Computed values

formula	symmetry	system	method	remark	result
zinc-blende silicon carbide	-	Si-site Co (CoSi), 3C polytype, charge 0, spin 1/2, about Cs symmetry, nucleus: Si with 4 C at 1.88 to 1.90 Å, 3.08 Å from the atom with the most spin, mean of 2 alike, the lower in isotropic coupling's size of 2 such	r²SCAN on HSE06 geometries	-	N↑ − N↓ in the atom's Voronoi cell 0.002 electrons
surface reaction (CH3)2NNH2* → CH3N(CH2)NH2* + H* on the (111) face of iridium at an initial methylcyclopentadienyl (MeCp) coverage of 1.9 nm⁻²	-	1.61 nm² of surface per periodic cell	harmonic transition-state theory on rev-vdW-DF2	this method missed its lab check on clean surfaces' barriers; may be too fast, as any rise to the separated fragments isn't counted	log10 k$_f$(200 °C) in s⁻¹ 4.9; log10 k$_f$(300 °C) in s⁻¹ 6.2; log10 k$_f$(400 °C) in s⁻¹ 7.1
a free-standing (001) film of 10 cation layers cut from rutile (P42/mnm) SnO2	-	with 1 HF taken up on each face per 23 Å² cell	one-shot HSE06 on r²SCAN+rVV10 orbitals and geometries	not checked against measurements	surface energy per unit area (mean of both faces, relative to the crystal and free HF at 0 K) 0.54 J/m2; excess energy over bulk rutile (space group P42/mnm) and isolated HF at 0 K 152.6 meV per cation; adsorption energy per HF relative to the bare film (negative if favorable) -2.120 eV
amorphous Al$_2$O$_3$ on an amorphous SiO$_2$ substrate	-	O vacancy with added 2 H (charge +4; 1.4 Å into the amorphous Al2O3 from the interface; nearest its centre are O at 1.8 Å, H at 2.2 Å and O at 2.2 Å) in a stack	PBEsol on HSE06 geometries	atoms' shifts narrowly missed their lab check; one small model of the interface; includes a wider rearrangement of the stack; an unsure alignment; the passivant doesn't stay bonded at the defect	defect-induced initial-state O 1s core-level shift for one atom 5.8 Å from the defect center 2.18 eV; defect-induced initial-state Al 2p core-level shift for one atom 6.4 Å from the defect center 1.21 eV
amorphous indium gallium zinc oxide with an atomic ratio of In:Ga:Zn = 3:1:1	-	O atom (bonded to 3 In and 1 Zn; 2.95 Å from the defect) at interstitial H (charge -1; as a hydroxyl; nearest metals Zn at 2.5 Å, Ga at 2.7 Å, In at 2.7 Å, Zn at 2.7 Å and In at 2.9 Å)	r2SCAN	such values missed their lab check; a learned potential made the glass; it may ionize in a larger cell; metals trap two of the electrons, and in HSE06 such forms are almost never as stable as charge +1	¹⁷O quadrupole coupling constant (C_Q) -2.19 MHz; quadrupolar asymmetry parameter η$_Q$ 0.34
HF-mediated Zr–O bond scission in the ZrO$_2$ model cluster Zr(OH)F$_2$-OZr(OH)$_3$ in water	-	1 M etchant, 3 more waters treated explicitly, bond from the metal to the incoming group forms first	r²SCAN-D4/SMD//B3LYP-D4	this method missed its lab check; includes the metal's uptake of water; the metal may hold too few waters; forms with a further bridge, which can be much lower, were left out	Gibbs free energy of association of the separated reactants into the reactant complex at 25 °C -81.5 kJ mol⁻¹; first transition-state free energy with respect to infinitely separated reactants (zirconium–fluorine bond formation and hydrogen transfer, 25 °C) -62.9 kJ mol⁻¹; ΔG of the first intermediate (bond unbroken, new non-aqua ligand on the metal) vs. separated reactants at 25 °C -134.2 kJ mol⁻¹; G(TS2) − G(separated reactants) for H transfer at 25 °C -88.0 kJ mol⁻¹; Gibbs energy of the 2nd intermediate with respect to the infinitely separated reactants at 25 °C (bond retained, new group other than water coordinated to the metal) -132.7 kJ mol⁻¹; TS3 free energy vs. free reactants (Zr-O bond rupture, 25 °C) -83.5 kJ mol⁻¹
a-InGaZnO$_4$ terminated by OH at an areal density of 6.9 nm⁻²	-	band of the bend of OH bonded to Ga and In (mixed with the bend of OH bonded to two Zn; the 3rd highest in wavenumber of 4 such; one mode per cell) at the reacting site before the step O-H* + O-WF5* → (O)2WF4* + HF (earlier: WF6 binds at O-H and loses F as HF), cell area 1.2 nm²	rev-vdW-DF2	such values missed their lab check in r2SCAN+rVV10; one small patch, and a learned potential made the glass	harmonic wavenumber 856 cm^-1
monoclinic hafnia	#14	complex formed by Hf-site Sc and the H interstitial ($\mathrm{Sc_{Hf}}$–$\mathrm{H_{i}}$), most favourable atomic arrangement for each defect charge	DD-r²SCAN	the pair may not be bound; not checked against measurements	trace of the relaxation volume tensor for q = -2, E$_F$ at the VBM 6.7 Å^3; ΔV$_{rel}$ (q = -2, E$_F$ = E$_C$) 4.2 Å^3; slope of defect formation energy vs. (001) biaxial tensile strain, charge state -2, Fermi level at VBM -125 meV/%; slope of defect formation energy vs. tensile strain, uniaxial stress along [100], charge -2, Fermi level at the valence band edge -151 meV/%
bare Mo(110)	-	band of the symmetric Mo-C stretch of CH2 bonded to C and three Mo (mixed with the skeletal bend at Mo bonded to C and 10 Mo; one mode per cell) at the reacting site after the step Et* → CH2=CH2* + H* (earlier: Et is adsorbed alone), 1.1 nm² cell	PBEsol	the product may have lower forms	bond length averaged over the stretching bonds 2.360 Å
zinc-blende indium(III) phosphide	-	In-site Pd (PdIn), M$_{tot}$ = 3 μ_B at q = 0, M$_{tot}$ = 2 μ_B at q = -1	DD-r²SCAN + one-dimensional multiphonon theory with HSE06 coupling	the spin is unsure; other routes probably dominate; such values missed their lab check badly, and real capture can be far faster	direct nonradiative multiphonon hole capture cross section at T = 300 K, initial charge state -1 1.3e-20 cm²
tetragonal (P42/nmc) phase of ZrO$_2$ doped with In on 6.25% of cation sites, with 1.56% of the O sites vacant for charge compensation	-	epitaxial constraint: polar phase (111), biaxial strain -2%, orientation of lowest energy for this phase, 1 SQS, Zr$_{30}$In$_2$O$_{63}$	r²SCAN+rVV10	this method missed its lab check	relative energy with respect to the ferroelectric Pca2_1 film -9.4 meV per formula unit
In$_2$O$_3$(111) (bixbyite, clean surface)	-	surface In atom (bonded to 6 O; 1.0 Å below the adsorbate-free surface's top heavy atom) beside reacted WF6 (split into F5W (on In and O) and F (on In)), adsorption density 0.56 nm⁻²	HSE06 ΔSCF on r²SCAN+rVV10 geometries	its lab check passed, but had no case like this; other products may be lower	In 3d5/2 relative binding energy (substrate line set to zero) 0.08 eV